defect complex of an oxygen vacancy and an added hydrogen atom near the a-SiO₂/a-InGaZnO₄ heterointerface, 5.6 Å from interface 1 on the amorphous SiO₂ side
functional: HSE06
remark: one site in one model; one charge is only metastable; the passivant doesn't stay bonded at the defect; an unsure charge correction; its depth differs with its charge; this method missed its lab check
transition level above valence band of amorphous InGaZnO4 (+3/+2): 3.52 eV

near-interface Ga vacancy with added H in an amorphous Al₂O₃/amorphous InGaZnO₄ stack, 2.2 Å from interface 1 on the amorphous InGaZnO₄ side
functional: HSE06
remark: one site in one model; the passivant doesn't stay bonded at the defect; includes a wider rearrangement of the stack; an unsure charge correction; its depth differs with its charge; this method missed its lab check
transition level above valence band of amorphous InGaZnO4 (+4/+2): 1.09 eV